{"formula": "Ag₂TeO₃", "sg": "P2₁/c", "xc": "r2SCAN", "strongest IR peak position [1/cm]": 600, "integrated intensity of the strongest infrared absorption band [km/mol]": 898, "total integrated IR intensity [km/mol]": 2914, "highest infrared-active longitudinal optical mode frequency [1/cm]": 699}
{"formula": "CaRbAs", "sg": "P4/nmm", "xc": "r2SCAN+rVV10 and r2SCAN", "strongest IR peak position [1/cm]": 194, "integrated intensity of the strongest infrared absorption band [km/mol]": 358, "total integrated IR intensity [km/mol]": 504, "highest infrared-active longitudinal optical mode frequency [1/cm]": 234}